| Crystal | Space group | Theory | Result |
|---|---|---|---|
| VRh₃Zn₂ intermetallic | Cmmm | r²SCAN | mean imaginary dielectric constant ε₂ due to interband transitions at wavelengths of 800 to 2500 nm 34 |
| NaLiU2S5 | I4/m | r²SCAN | NN Li–S separation 2.33 Å; NN U–S separation 2.68 Å; NN Na–S separation 3.11 Å |
| tetragonal spinel ZnMn₂O₄ | - | r²SCAN+U | mean atoms-in-molecules (AIM) basin volume for Zn 10.8 Å^3; mean atoms-in-molecules (AIM) basin volume for Mn 7.9 Å^3; mean atoms-in-molecules (AIM) basin volume for O 12.3 Å^3 |
| Ti5Ru6Al | Immm | r²SCAN | NN Ti–Ru separation 2.60 Å; NN Ru–Al separation 2.65 Å |
| sodium thallium neptunium chloride (NaTlNpCl₅) | C2/c | r²SCAN+rVV10 shifted to the HSE06 gap | direct optical absorption onset E_onset at 1 μm⁻¹ 3.84 eV; calculated absorption edge offset above E_g 0.27 eV; direct optical absorption onset E_onset at 10 μm⁻¹ 5.06 eV; direct absorption coefficient at 589 nm 0.00 per μm; ideal solar cell efficiency for a 0.5 μm thick absorber with direct absorption only 0.3 % |
| HfZrNiIr intermetallic | F4̄3m | r²SCAN | number of electrons in occupied 5d states per Hf atom 3.0; E_F-referenced center of mass of the occupied Hf 5d partial DOS -3.15 eV; number of electrons in occupied 4d states per Zr atom 3.1; E_F-referenced center of mass of the occupied Zr 4d partial DOS -3.09 eV; number of electrons in occupied 3d states per Ni atom 8.9; E_F-referenced center of mass of the occupied Ni 3d partial DOS -2.06 eV |
| MnFeZnGa intermetallic | I4̄m2 | r²SCAN | Ga quadrupolar coupling constant C_Q (absolute value) 23.1 MHz; max. NQR freq. (Ga) 11.6 MHz |
| lanthanum aluminum oxide (La₃AlO₆) | Cmc2₁ | r²SCAN | number of electrons in occupied 2p states per O atom 4.9; occupied O 2p band center relative to the valence band maximum -1.36 eV |
| CuAsF6 | P-31c | r²SCAN | effective mass of electrons in the (001) plane 0.57 mₑ; electron effective mass along c 0.63 mₑ |
| C₁₂H₇Cl₃ | P1̄ | r²SCAN+rVV10 shifted to the HSE06 gap | refractive index at 589 nm for light polarized at 12° to a 1.64; refractive index at 589 nm nearly normal to the ab plane 1.98; refractive index for 589 nm light polarised at an angle of 21° to the b-axis 2.16 |
| ZnGa₆Sn intermetallic | P4/mmm | r²SCAN | imaginary dielectric function ε_2 (interband only) at 0.5 eV 172; imaginary dielectric function ε_2 (interband only) at 0.75 eV 101; imaginary dielectric function ε_2 (interband only) at 1 eV 65; imaginary dielectric function ε_2 (interband only) at 1.25 eV 57; imaginary dielectric function ε_2 (interband only) at 1.5 eV 46; imaginary dielectric function ε_2 (interband only) at 2 eV 18 |
| potassium copper iron fluoride (K₂Cu₃FeF₁₂) | P1 | r²SCAN+U | NN Cu–F separation 1.87 Å; NN Fe–F separation 1.90 Å; NN K–F separation 2.71 Å |
| VFeNiAl intermetallic | F4̄3m | r²SCAN | total magnetic moment per atom 0.50 μB per atom |
| Fr₂CaAt₄ | I4/mmm | r²SCAN+rVV10 | in-plane (ab) hole effective mass 4.5 mₑ; c-axis hole effective mass 1.9 mₑ |
| Zn₅Al intermetallic | Cmmm | r²SCAN | ρλ along the worst axis 6.89 ×10⁻¹⁶ Ω m² |
| Mn2BrF3 | P-3m1 | r²SCAN+U+rVV10 | average volume per atom 17.9 A^3/atom |